RPBE-D3//r²SCAN+rVV10 predicts that CO$_{2}$ on wurtzite-type ZnO(10$\bar{1}$0) bearing 3.0 singly coordinated OH, 3.0 bridging OH and 3.0 molecular H$_{2}$O per nm² (coverage 0.75 per nm², reacted: CHO3 (with OH from the surface, on Zn)) (remark: not checked against measurements; other products may be lower) has a reactive adsorption energy E$_{ads}$ vs. gas-phase adsorbate (more negative = stronger binding) of -0.17 eV.